* LaPt3Sn (I4mm): DFT (r2SCAN) ε′(633 nm) -0.37, absorptive part ε$_2$ of the complex permittivity for 633 nm light 22
* VPt$_2$Al$_4$ (R$\bar{3}$m, No. 166): DFT (r2SCAN) ε′(633 nm) 3.0, absorptive part ε$_2$ of the complex permittivity for 633 nm light 9.8
* LaRu2Sb2 (I4/mmm): DFT (r2SCAN) ε′(633 nm) 4.5, absorptive part ε$_2$ of the complex permittivity for 633 nm light 18
* Sr6PtAu5 (Cmmm): DFT (r2SCAN) ε′(633 nm) 0.25, absorptive part ε$_2$ of the complex permittivity for 633 nm light 5.1
* Ca3Au8In (R3m): DFT (r2SCAN) ε′(633 nm) -9.4, absorptive part ε$_2$ of the complex permittivity for 633 nm light 10
* VFeNi2 (P4/mmm): DFT (r2SCAN) ε′(633 nm) 0.65, absorptive part ε$_2$ of the complex permittivity for 633 nm light 44
* InNb$_4$S$_8$ (P6$_3$/mmc, No. 194): DFT (r2SCAN) ε′(633 nm) 13, absorptive part ε$_2$ of the complex permittivity for 633 nm light 4.5
* In$_2$Nb$_3$S$_6$ (R32, No. 155): r²SCAN+rVV10 ε′(633 nm) 8.7, absorptive part ε$_2$ of the complex permittivity for 633 nm light 11
* CaMgAgSn$_2$ (I$\bar{4}$m2, No. 119): DFT (r2SCAN) ε′(633 nm) 3.6, absorptive part ε$_2$ of the complex permittivity for 633 nm light 18
* Cs$_3$NaPb$_2$F$_9$ (P$\bar{3}$m1, No. 164): DFT (r2SCAN) ε′(633 nm) 1.6, absorptive part ε$_2$ of the complex permittivity for 633 nm light 0.42
* Ba$_2$Pd$_6$PtSb (C2/m, No. 12): DFT (r2SCAN) ε′(633 nm) -0.19, absorptive part ε$_2$ of the complex permittivity for 633 nm light 20
* Sr$_3$Au$_4$Zn$_4$ (Immm, No. 71): DFT (r2SCAN) ε′(633 nm) -11, absorptive part ε$_2$ of the complex permittivity for 633 nm light 12
* TiPtAl (P$\bar{6}$2m, No. 189): DFT (r2SCAN) ε′(633 nm) -0.35, absorptive part ε$_2$ of the complex permittivity for 633 nm light 27
* Sr2Pt5Au5 (Pmmm): DFT (r2SCAN) ε′(633 nm) -4.0, absorptive part ε$_2$ of the complex permittivity for 633 nm light 22
* Mg$_3$Pd$_{12}$Cu (P4/mmm, No. 123): DFT (r2SCAN) ε′(633 nm) -9.0, absorptive part ε$_2$ of the complex permittivity for 633 nm light 16
* LaPt$_2$GaAl (I$\bar{4}$m2, No. 119): DFT (r2SCAN) ε′(633 nm) -9.5, absorptive part ε$_2$ of the complex permittivity for 633 nm light 10